Computed values

| crystal | space group | functional | result |
|---|---|---|---|
| LiLuNiSi | F-43m | PBEsol+DMFT | calculated band gap 0.6 eV |
| Sc₅Pt₄In | P4/mmm | r2SCAN | theoretical density 9.924 g cm⁻³; average nearest-neighbor distance 2.864 Å; lattice parameter along the a axis 3.329 Å; unit cell dimension c 16.91 Å; mean distance d_avg of the 8 nearest atoms from the In site 3.106 Å |